Simulation summary

[r2SCAN meta-GGA] Al2Nb3TiC2 [P3m1], N_C (next to 6 Nb), 1 in 8 (remark: doubtful): substitution energy = -0.9 eV
[DFT-LDA] Fe3CoB2 [Fmm2], neutral Fe-on-Co antisite, under +1.6% of biaxial strain in the (010) plane ({110} on the underlying tetragonal axes), 24-atom cell, from the pure elements: formation energy = -0.1 eV
[DFT (PBEsol)] LaNi2Si2, (100) film, about 8 Å thick (on the ordered crystal's own axes), with Ca for the outermost La (remark: doubtful): density of states within about 0.2 eV of the Fermi level = 0.538 states/eV per atom
[DFT (PBEsol)] SnSi5 [P3m1]: calculated band gap = 0.0 eV
[DFT (PBEsol)] ordered SnS1.5Se0.5, Sb_Sn (next to 5 S and 1 Se) in a sheet, 1 in 12: work function = 5.6 eV
[DFT (PBEsol)] NbTaY2O8 [P2]: volume = 12 Å³ per atom
[PET-MAD-S 1.6 (machine-learned potential)] AlKTe2 [I4/mcm], (1 0 1) surface plane, 10.7 Å film: surface energy = 0.4 J/m²
[optB86b-vdW] SnTiS2Se2 [P3m1], Sb_Ti, 1 in 4 (remark: doubtful: it includes the strain energy of another functional's geometry): substitution energy = 3.1 eV
[r2SCAN meta-GGA] Zn2SiO4 [Pbam]: mean electron effective mass = 0.30 electron masses
[AM05] CuCa2O2Cl2 [I4/mmm], (1 0 0) surface plane, 9.5 Å film: work function = 4.3 eV
[DFT (PBEsol)] Sn3SiGe4 [P3m1], neutral Ge vacancy (site 3 of 4), 32-atom cell: calculated gap between filled and empty levels = 0.000 eV
[r2SCAN meta-GGA] Sn8Ge4PbSi3 [P3m1]: formation energy = 0.2 eV per atom
[rev-vdW-DF2] Si3H [P-3m1], isolated sheet, 1 layer: ionization potential = 4.8 eV
[r2SCAN meta-GGA] InAl2ScY2N6 [C2/m]: volume = 12 Å³ per atom
[PET-OMAD-S (machine-learned potential)] Al3P2As [Pmn2_1]: lowest optical phonon at the zone centre (negative if imaginary) = 74.73 cm⁻¹
[DFT (PBE)] alpha-HAlO2, (0 1 0) surface plane, 4.3 Å film (remark: doubtful: it includes the strain energy of another functional's geometry): surface energy = 1.4 J/m² [measured: HAlO2 (boehmite, Cmcm): mean surface energy 0.5 J/m²]